Calculated properties

Crystal, Symmetry, Theory, Enthalpy of formation [eV/atom]
In1 La1 S3, Pnma, DFT (r2SCAN), -1.63
Ag1 Np3 O12 Rb2, R-3m, DFT (r2SCAN), -2.39